Formula, Case, Functional, Remark, Energy of the transition state relative to the gas-phase reactant [eV]
formation of CH₂OH* and H* from CH₃OH* on the Ru(10-15) slab with Cp preadsorbed at a surface density of 1.8 nm⁻², lateral cell area: 1.69 nm², RPBE//rev-vdW-DF2, "the barrier may be too high, as the path starts above the reactants' lowest state; any barrier to entering the layer is left out", 0.60